DFT results

compound & symmetry & system & theory & remark & formation energy E_f [eV] \\
\hline
ZnSb₂Te & R3m & neutral H at an interstitial site (Hᵢ), 28-atom cell, from the pure elements & r2SCAN+D3(BJ) & - & 1.29 \\
Mg3Zn2Sn & P4/mmm & neutral Zn-on-Sn antisite, 54-atom cell, from the pure elements & HSE06 & doubtful: it includes the strain energy of another functional's geometry & 0.24 \\
intermetallic Ru₃PdAl₄ & Pmmm & neutral Pd-on-Al antisite defect (Pd_Al) (next to 6 Al, 2 Pd and 6 Ru), 32-atom cell, from the pure elements & HSE06 & doubtful: it includes the strain energy of another functional's geometry & 2.90 \\
intermetallic ScTiCu₄Al₂ & Fddd & neutral Cu vacancy (V_Cu), 32-atom cell, from the pure elements & r²SCAN & - & 0.90 \\
CaIrPtSi₂ (calcium iridium platinum silicide) & P4/nmm & neutral Ca vacancy (V_Ca), 30-atom cell, from the pure elements & r2SCAN+D3(BJ)+SOC & doubtful: it includes the strain energy of another functional's geometry & 4.11 \\
intermetallic La₂Pt₃Zn₂ & P2₁/m & neutral native La interstitial (Laᵢ), 28-atom cell, from the pure elements & HSE06 & doubtful: it includes the strain energy of another functional's geometry & 3.66 \\
intermetallic TiPd₄ & I4/m & neutral Ti-on-Pd antisite defect (Ti_Pd), 30-atom cell, Pd-rich & r²SCAN & - & 1.44 \\
intermetallic Cu₃ZnAl₂ & Imma & neutral Zn-on-Cu antisite defect (Zn_Cu) (14-fold site), 24-atom cell, from the pure elements & LDA & doubtful: it includes the strain energy of another functional's geometry & 0.74 \\
CdRhF₆ (cadmium rhodium fluoride) & R3̄ & neutral Cd vacancy (V_Cd), 32-atom cell, from the pure elements & PET-OMat-S+D3(BJ) (machine-learned potential) & - & 4.77 \\
Pt2CuAl & P4/mmm & neutral He interstitial, 32-atom cell, from the pure elements & GGA-PBEsol & - & 4.33 \\
intermetallic RhAg₂In & P4/mmm & neutral In-on-Rh antisite defect (In_Rh), 32-atom cell, from the pure elements & mBEEF & doubtful: it includes the strain energy of another functional's geometry & 1.30 \\
ScBi₃O₆ (scandium bismuth oxide) & P2₁/c & neutral Sc vacancy (V_Sc), 40-atom cell, from the pure elements & HSE06 & doubtful: it includes the strain energy of another functional's geometry & 10.50 \\
TaNb7 & I4/mmm & neutral Nb-on-Ta antisite, 32-atom cell, Ta-rich & MS0 & doubtful: it includes the strain energy of another functional's geometry & 0.00 \\
intermetallic CaAu₁₀Ag₂ & P1̄ & neutral native Ag interstitial (Agᵢ), 26-atom cell, from the pure elements & PET-MAD-S 1.6 (machine-learned potential) & - & 0.50 \\
Hg₂Cd₄Se₅Te & Cm & neutral Cd vacancy (V_Cd) (site 4 of 4), 36-atom cell, from the pure elements & r2SCAN-L & doubtful: it includes the strain energy of another functional's geometry & 2.83 \\
ScNaAs₂O₇ & C2 & neutral O vacancy (V_O) (site 1 of 4), 33-atom cell, from the pure elements & HSE06 & - & 3.08 \\
Au7In6Sb2 & P-3m1 & neutral In vacancy (site 3 of 3), 45-atom cell, from the pure elements & r²SCAN & - & 0.98 \\
Pd₂Si (palladium silicide) & P4/nmm & neutral Pd vacancy (V_Pd) (9-fold site), 24-atom cell, Si-rich & GGA-PBEsol & - & 1.02 \\
Zn₃Be₂SSe₄ & Cm & neutral native S interstitial (Sᵢ), 30-atom cell, from the pure elements & r2SCAN+SOC & doubtful: it includes the strain energy of another functional's geometry & 1.48 \\
Re2SeTe3 & P-1 & neutral O interstitial, 36-atom cell, from the pure elements & rVV10 & - & -0.68 \\
intermetallic Sr₆IrRh & Amm2 & neutral Sr vacancy (V_Sr) (site 4 of 4), 24-atom cell, from the pure elements & GGA-PBEsol & - & 1.44 \\
intermetallic Ir₃RhAl₆ & P3m1 & neutral Al vacancy (V_Al) (site 5 of 6), 30-atom cell, from the pure elements & SevenNet-0 (machine-learned potential) & - & 3.09 \\
intermetallic Ta₃Nb₅ & P4/mmm & neutral Nb vacancy (V_Nb) (site 2 of 3), 32-atom cell, Nb-rich & r²SCAN & - & 3.08 \\
Sc5Cu2 & C2/c & neutral He interstitial, 28-atom cell, Sc-rich & SevenNet-0 (machine-learned potential) & - & -1.21 \\
intermetallic RuPtAl₂ & P4/mmm & neutral Pt-on-Al antisite defect (Pt_Al), 32-atom cell, from the pure elements & r2SCAN+SOC & doubtful: it includes the strain energy of another functional's geometry & 2.69 \\
CoNiGe (cobalt nickel germanide) & Pmc2₁ & neutral Ge vacancy (V_Ge) (next to 3 Co and 7 Ni), 24-atom cell, from the pure elements & SevenNet-l3i5 (machine-learned potential) & - & 2.18 \\
InGaAl4P6 & P3m1 & neutral Al vacancy (site 2 of 4), 36-atom cell, from the pure elements & GGA-PBEsol & doubtful: the cell isn't fully relaxed & 5.08 \\
Al₂Ti₅CN₂ & R3̄m & neutral N-on-C antisite defect (N_C), 40-atom cell, from the pure elements & optPBE-vdW & doubtful: it includes the strain energy of another functional's geometry & -2.10 \\
SnGe4Si9 & R3m & neutral Ge vacancy (next to 1 Si and 3 Sn), 42-atom cell, from the pure elements & PET-OMat-S (machine-learned potential) & - & 0.31 \\
Ta2Nb4As3P3 & Cm & neutral Nb vacancy (site 4 of 4), 36-atom cell, from the pure elements & PET-OMat-S (machine-learned potential) & - & 3.23 \\
AlGa₅As₂Sb₄ & Cm & neutral Ga-on-As antisite defect (Ga_As) (next to 4 Ga), 36-atom cell, from the pure elements & r²SCAN & - & 1.59 \\
ZrHf₆C₃N₄ & C2/m & neutral C vacancy (V_C) (site 1 of 2), 42-atom cell, from the pure elements & optB88-vdW & doubtful: it includes the strain energy of another functional's geometry & 2.25 \\